Simulation summary

Compound, Space group, Functional, Wavenumber of the lowest-lying optical phonon at the Brillouin zone centre (negative if imaginary) [1/cm]
ordered In0.75Ga0.25Se, "P3m1, no. 156", PBE+D3(BJ), 18.58